First-principles data

compound	space group	case	measured	method	result
Cl1 F2 Sc1	P4/mmm, no. 123	-	-	r2SCAN	mean atomic volume 20.2 A^3/atom
Cd1 K1 Sc1 Te3	Cmcm, no. 63	-	-	r2SCAN	high-frequency dielectric constant 7.18; wavenumber of the softest optical phonon 35 cm^-1; highest Γ-point phonon frequency including LO–TO splitting 230 cm^-1; largest principal Born effective charge of Sc 5.03 e; maximum principal refractive index n_max 2.88
B4 Nb1 Ta2 Ti1	Pmm2, no. 25	-	-	r2SCAN	mean atomic volume 11.1 A^3/atom
Cu1 La1 Sn1	P63/mmc, no. 194	-	-	r2SCAN	net magnetization 0.00 μB per atom
Cd(IO3)2 (cadmium(II) iodate)	P21, no. 4	-	-	PBEsol	formation energy per atom -0.59 eV per atom
MoTeSe	P63mc	-	-	rev-vdW-DF2	ρ 7.35 g cm⁻³; formation energy with respect to competing phases 21 meV atom⁻¹
ThSb	Fm-3m	-	-	anisotropic Eliashberg theory in PBEsol	T_c (aniso. Eliashberg) 0.0 K
Mn2ON	P4/mmm	-	-	r2SCAN	ρ 5.79 g cm⁻³; formation energy with respect to competing phases 66 meV atom⁻¹; cohesive energy per atom 4.70 eV per atom; electronic density of states at the Fermi level N(E_F) 0.29 per eV per atom
H2 Nb1 Rh1 Sc1	P4/nmm, no. 129	-	-	anisotropic Eliashberg theory in PBEsol	T_c (aniso. Eliashberg) 2.2 K
HoMgIn	P-62m	-	-	r2SCAN	ρ 6.76 g cm⁻³; formation energy with respect to competing phases -98 meV atom⁻¹; electronic density of states at the Fermi level N(E_F) 0.13 per eV per atom
Ca2 S4 Sn1	Cmmm, no. 65	-	Ca2 S4 Sn1 (orthorhombic, Pnma): density 2.9256 g/cm³ (calculated from X-ray cell)	r²SCAN+rVV10	ρ 3.12 g cm⁻³; formation energy with respect to competing phases 31 meV atom⁻¹; cohesive energy per atom 4.50 eV per atom
HB4O5F3	P1	gap: G0W0	-	the Bethe-Salpeter equation (on r²SCAN's bands)	lowest singlet exciton binding energy from the Bethe–Salpeter equation 1.988 eV; splitting between the lowest singlet and the lowest bright exciton 0.000 meV; energy of the first non-dark singlet exciton relative to the lowest singlet 0.000 meV; total oscillator strength of the first bright excitonic transition 0.46 per nm³; lowest bright exciton oscillator strength for optimally polarised light 1.4 per nm³; exciton singlet–triplet splitting 417.5 meV